{"formula": "NbO8Ti2V", "sg": "Pmmm, No. 47", "xc": "DFT (PBE)", "mean atomic volume [Å^3/atom]": 10.9}
{"formula": "Pt2LiZn", "sg": "P4/mmm", "xc": "DFT (PBE)", "bulk modulus K [GPa]": 137}
{"formula": "CSi11", "sg": "C2, No. 5", "xc": "PET-OMat-S (machine-learned potential)", "mean atomic volume [Å^3/atom]": 18.3}
{"formula": "SiC", "sg": "P3m1", "case": "+3% uniaxial strain along [0001]", "xc": "DFT (PBEsol)", "lowest Γ-point phonon frequency excluding acoustic modes (imaginary reported as negative) [cm⁻¹]": 161.5, "mean high-frequency relative permittivity": 7.261, "orientationally averaged refractive index in the long-wavelength limit": 2.695, "birefringence n∥ − n⊥ relative to the optic axis": 0.092, "measured": "unstrained SiC (phase not stated): electronic permittivity 6.7 (table mostly at 300 K), refractive index 2.64 (at 632 nm), size of the birefringence 0.043 (single crystal, at 589 nm)"}
{"formula": "C15 CaPt2", "sg": "Fd-3m, No. 227", "xc": "DFT (PBEsol)", "calculated band gap Eg [eV]": 0.00}
{"formula": "Ge2Hf2O10Zr", "sg": "R3m, No. 160", "xc": "mBJ", "calculated direct band gap [eV]": 3.664}
{"formula": "HfMoS4", "case": "sheet", "xc": "optB86b-vdW", "vacuum work function [eV]": 5.69}
{"formula": "Na6CSe", "sg": "P-6m2", "xc": "DFT (PBEsol)", "mean atomic volume [Å^3/atom]": 22.5}